First-principles data

With r2SCAN, we obtain for monoclinic indium orthovanadate (InVO4) [#4] an electronic part of the relative permittivity at the r²SCAN level of 6.37.